Computed values

According to LAK on r2SCAN geometries, an O atom (bonded to 2 In and 1 Ga; 2.82 Å from the defect) at an O vacancy holding one H (charge -1; as H on metal; the missing O was bonded to 2 In, 1 Ga and 1 Zn; nearest metals In at 1.7 Å, Zn at 2.2 Å, Ga at 2.3 Å, In at 3.1 Å and Ga at 3.4 Å) in amorphous multicomponent oxide with In, Ga and Zn cations in a mole ratio of 2:3:1 (remark: such values missed their lab check; a learned potential made the glass; it may ionize in a larger cell; metals trap two of the electrons, and in HSE06 such forms are almost never as stable as charge +1; the sign means little, as η is near 1) has a C_Q(¹⁷O) of -4.60 MHz.
According to r2SCAN, a Zn atom (bonded to 4 O; 2.85 Å from the defect) at an O vacancy (charge +2; the missing O was bonded to 1 In, 1 Ga and 2 Zn; nearest metals Zn at 2.6 Å, In at 2.6 Å, Ga at 2.7 Å, Zn at 2.8 Å and Ga at 3.2 Å) in amorphous multicomponent oxide with In, Ga and Zn cations in a mole ratio of 1:1:4 (remark: such values missed their lab check; a learned potential made the glass) has a ⁶⁷Zn NMR quadrupolar coupling parameter C_Q of -24.0 MHz and a η (EFG) of 0.67.